First-principles data

| formula | space group | case | method | remark | ionization potential (IP) [eV] | measured |
|---|---|---|---|---|---|---|
| ordered Cs0.5Rb0.5GaS2 | C2, monoclinic | (100) surface, 17.7 Å thick film | PBE | - | 5.05 | - |
| Sb2O3 | Pccn, orthorhombic | (001) surface, 5.4 Å thick film | PBEsol+D3(BJ) | - | 5.87 | - |
| alpha-SnO | P4/nmm | sheet, 2 layers | LDA | - | 4.65 | SnO (P4/nmm): ionisation energy = 4.65 eV (film, p-type, measured in air, photoelectron spectroscopy in air) |
| α-SnS | Pnma, orthorhombic | (110) surface, 7.6 Å thick film | PBE | - | 5.15 | SnS (Pnma): ionisation energy = 4.71 eV (single crystal, 300 K, XPS) |
| In2GaAs3 | P3m1, trigonal | (11-20) surface, 4.2 Å thick film | PBEsol | - | 5.17 | - |
| PbSnSSe | R3m, rhombohedral | (11-20) surface, 8.5 Å thick film | LDA | - | 4.64 | - |
| BiScSe2Te | R3m, rhombohedral | 2D sheet, 2-layer | r2SCAN | doubtful | 6.00 | - |
| fluorite CdF2 | - | (110) surface, 11.2 Å thick film | HSE06@PBE | - | 8.98 | CdF2 (Fm-3m): ionisation energy = 11.7 eV (photoemission threshold, Ar-sputtered and annealed surface, UPS) |